When CaH2F4 (010) in Fddd (film 7.5 angstroms in thickness) is calculated with DFT (LDA), the IP is 8.70 eV.